Calculated properties

Calculations on a Na substitutional on Ca (NaCa) in tetragonal CaCrMnP2 (I-4m2) (substituted fraction x = 1/5) with MS-B86bl yield a density of states N(E) averaged over approximately E_F ± 0.4 eV of 0.478 states/eV per atom, a spin polarization P close to the Fermi level of -7.35 %, a total magnetization of the cell of 17.72 μB and a maximum local spin moment of 1.905 μB.
Calculations on a Ta substitutional on Nb (TaNb) in cubic NbSi (P2_13) (substituted fraction x = 1/16) with r2SCAN+SOC yield a density of states N(E) averaged over approximately E_F ± 0.4 eV of 0.444 states/eV per atom.
Calculations on a neutral missing Mg atom (VMg) (next to 10 Mg and 2 Si) in hexagonal Mg14ZnSi (P-6m2) (simulation box of 32 atoms) with r2SCAN+rVV10 yield a density of states N(E) averaged over approximately E_F ± 0.4 eV of 0.380 states/eV per atom.
Calculations on monoclinic V3Mo5N8 (P2/m) with BLYP yield a density of states N(E) averaged over approximately E_F ± 0.4 eV of 0.389 states/eV per atom.
With HSE06+D3(BJ), we obtain for a neutral Te vacancy (site 1 of 5) in PtSeTe (P3m1) (45-atom cell) a density of states N(E) averaged over approximately E_F ± 0.4 eV of 0.250 states/eV per atom.
Calculations on 6R-TaSe2 (R3m) with optPBE-vdW yield a density of states N(E) averaged over approximately E_F ± 0.4 eV of 0.579 states/eV per atom.
With r²SCAN, we obtain for a neutral Al-on-Cu antisite (AlCu) in tetragonal Ru2CuAl3 (P4/mmm) (simulation box of 24 atoms) a density of states N(E) averaged over approximately E_F ± 0.4 eV of 0.314 states/eV per atom.
With SOGGA, we obtain for rhombohedral AgNiTe2 (R-3m) a density of states N(E) averaged over approximately E_F ± 0.4 eV of 0.528 states/eV per atom.
With LDA, we obtain for a neutral missing Y atom (VY) in tetragonal Y2AgCu4Ga3 (P-4m2) (simulation box of 30 atoms) a density of states N(E) averaged over approximately E_F ± 0.4 eV of 0.520 states/eV per atom.
Calculations on Nb2Mo2C3 (C2/m) with GGA-PBEsol yield a density of states N(E) averaged over approximately E_F ± 0.4 eV of 0.414 states/eV per atom.
Calculations on a neutral missing Y atom (VY) (site 1 of 2) in monoclinic Y6SbTe3S2 (C2/m) (simulation box of 36 atoms) with r2SCAN+SOC yield a density of states N(E) averaged over approximately E_F ± 0.4 eV of 0.381 states/eV per atom.
Calculations on orthorhombic V7SiAl4C4 (Aem2) (long dopant–dopant distance) with GGA-PBEsol yield a density of states N(E) averaged over approximately E_F ± 0.4 eV of 0.540 states/eV per atom and an energy of the pair relative to the two isolated defects of -0.053 eV.
Calculations on rhombohedral La4Zn3Ga (R-3m) with r²SCAN yield a density of states N(E) averaged over approximately E_F ± 0.4 eV of 0.908 states/eV per atom.
Calculations on rhombohedral Sn3Cu2Ag (R-3c) with GGA-PBEsol yield a density of states N(E) averaged over approximately E_F ± 0.4 eV of 0.349 states/eV per atom, a highest phonon frequency at q = 0 for the cell used in the calculation of 221.0 1/cm and a SnCu–SnAg mixing energy (P63/mmc endmembers as reference) of 23.84 meV per atom.
Calculations on monoclinic La4GeBiTe2 (P2/m) with HISS yield a density of states N(E) averaged over approximately E_F ± 0.4 eV of 0.270 states/eV per atom.
With HSE12s, we obtain for a vanadium substitutional on Pd in FeSi-type PdAl (dopant: V, 6.25%) a density of states N(E) averaged over approximately E_F ± 0.4 eV of 0.197 states/eV per atom, a spin polarization P close to the Fermi level of 5.72 %, a total magnetization of the cell of 3.016 μB and a maximum local spin moment of 2.562 μB.
Calculations on Ti3Se (I-4) with TM yield a density of states N(E) averaged over approximately E_F ± 0.4 eV of 0.845 states/eV per atom.
Calculations on tetragonal Ru3RhAl4 (I4/mmm) with HISS yield a density of states N(E) averaged over approximately E_F ± 0.4 eV of 0.343 states/eV per atom.
With r²SCAN, we obtain for a neutral Ar interstitial (Ar_i) in monoclinic SrPt3P (C2/m) (simulation box of 30 atoms) a density of states N(E) averaged over approximately E_F ± 0.4 eV of 0.315 states/eV per atom.
With r2SCAN+D3(BJ), we obtain for a neutral Ta vacancy in Ti3TaN (Pm-3m) (40-atom cell) a density of states N(E) averaged over approximately E_F ± 0.4 eV of 0.661 states/eV per atom.
Calculations on a Ta substitutional on Zr (TaZr) in orthorhombic ZrCoSi (Pnma) (substituted fraction x = 1/8) with HSE yield a density of states N(E) averaged over approximately E_F ± 0.4 eV of 0.432 states/eV per atom.
Calculations on a neutral missing Sn atom (VSn) (site 2 of 2) in monoclinic PdAgCu4Sn2 (Pm) (simulation box of 32 atoms) with SG4 yield a density of states N(E) averaged over approximately E_F ± 0.4 eV of 0.332 states/eV per atom.
Calculations on a neutral Zn self-interstitial (Zn_i) in triclinic Sr3Zn8Ga3 (P-1) (simulation box of 28 atoms) with GGA-PBEsol yield a density of states N(E) averaged over approximately E_F ± 0.4 eV of 0.398 states/eV per atom.
With optB86b-vdW, we obtain for orthorhombic WPdSi (Pnma) a density of states N(E) averaged over approximately E_F ± 0.4 eV of 0.612 states/eV per atom.
Calculations on trigonal TiWN2 (P3m1) with r²SCAN yield a density of states N(E) averaged over approximately E_F ± 0.4 eV of 0.566 states/eV per atom.
Calculations on orthorhombic V2AgS4 (Imm2) with GGA-PBEsol yield a density of states N(E) averaged over approximately E_F ± 0.4 eV of 0.589 states/eV per atom.
Calculations on tetragonal BaMg8Al4 (I4/mmm) with HISS yield a density of states N(E) averaged over approximately E_F ± 0.4 eV of 0.323 states/eV per atom.
With BEEF-vdW, we obtain for a neutral Zr self-interstitial (Zr_i) in tetragonal Hf2ZrRh (P4/mmm) (simulation box of 32 atoms) a density of states N(E) averaged over approximately E_F ± 0.4 eV of 0.964 states/eV per atom.
With HSEsol, we obtain for tetragonal TiMo5Al2 (P-4m2) a density of states N(E) averaged over approximately E_F ± 0.4 eV of 0.420 states/eV per atom.
Calculations on a Pb substitutional on Sn (PbSn) in tetragonal Ag6SnSb (P4/mmm) (substituted fraction x = 1/4) with r²SCAN (remark: doubtful) yield a density of states N(E) averaged over approximately E_F ± 0.4 eV of 0.262 states/eV per atom.
With GGA-PBEsol, we obtain for As substituting for Sb in Ti5CuSb3 (P63/mcm) (1 in 12) a density of states N(E) averaged over approximately E_F ± 0.4 eV of 0.738 states/eV per atom.
Calculations on a neutral missing Nb atom (VNb) in lacunar spinel Nb4GaS8 (simulation box of 26 atoms) with r²SCAN yield a density of states N(E) averaged over approximately E_F ± 0.4 eV of 0.436 states/eV per atom.